Calculations on beta-Ti3Au with PBEsol+DMFT yield a maximum PM-phase persistent d-shell moment of 0.205 μ_B and a largest instantaneous d-shell magnetic moment of 1.666 μ_B.

With PBEsol+DMFT, we obtain for a neutral Ir vacancy (site 2 of 2) in Nb5Ir4Zn (P4/mmm) (40-atom cell) a maximum PM-phase persistent d-shell moment of 0.151 μ_B and a largest instantaneous d-shell magnetic moment of 1.760 μ_B.

With PBEsol+DMFT, we obtain for an oxygen dopant on a sulfur site (6-fold site) in hexagonal Nb3S4 (P63/m) (site fraction 1/16) a maximum PM-phase persistent d-shell moment of 0.156 μ_B and a largest instantaneous d-shell magnetic moment of 1.664 μ_B.

Calculations on a neutral cobalt-on-manganese antisite in monoclinic MnCoP6 (C2/m) (32-atom supercell) with PBEsol+DMFT yield a maximum PM-phase persistent d-shell moment of 2.122 μ_B and a largest instantaneous d-shell magnetic moment of 2.562 μ_B.

With PBEsol+DMFT, we obtain for a neutral bromine-on-lithium antisite in trigonal Li2PdBr6 (P-31m) (27-atom supercell) a maximum PM-phase persistent d-shell moment of 0.068 μ_B and a largest instantaneous d-shell magnetic moment of 0.980 μ_B.

With PBEsol+DMFT, we obtain for monoclinic Y5Ru2O12 (C2/m) a maximum PM-phase persistent d-shell moment of 1.858 μ_B and a largest instantaneous d-shell magnetic moment of 2.264 μ_B.

With PBEsol+DMFT, we obtain for Ge substituting for Mo in cubic perovskite BaMoO3 (Pm-3m) (14.3% Ge) a maximum PM-phase persistent d-shell moment of 0.608 μ_B and a largest instantaneous d-shell magnetic moment of 1.812 μ_B.

Calculations on rhombohedral V2CAs2 (R-3m) with PBEsol+DMFT yield a maximum PM-phase persistent d-shell moment of 0.145 μ_B, a largest instantaneous d-shell magnetic moment of 1.778 μ_B and an effective mass enhancement of 1.152.

Calculations on Fe substituting for Mn (site 2 of 3) in Mn3WO6 (R3) (1 in 12) with PBEsol+DMFT yield a maximum PM-phase persistent d-shell moment of 4.823 μ_B and a largest instantaneous d-shell magnetic moment of 4.841 μ_B.

With PBEsol+DMFT, we obtain for orthorhombic Ti3TaC3 (Cmcm) a maximum PM-phase persistent d-shell moment of 0.000 μ_B, a largest instantaneous d-shell magnetic moment of 1.525 μ_B and an effective mass enhancement of 1.051.

Calculations on rhombohedral Co2Sb3 (R-3c) with PBEsol+DMFT yield a maximum PM-phase persistent d-shell moment of 0.133 μ_B, a largest instantaneous d-shell magnetic moment of 1.349 μ_B and an effective mass enhancement of 1.272.

Calculations on rhombohedral Sc4Co15NiAl4 (R3m) with PBEsol+DMFT yield a maximum PM-phase persistent d-shell moment of 0.491 μ_B and a largest instantaneous d-shell magnetic moment of 1.506 μ_B.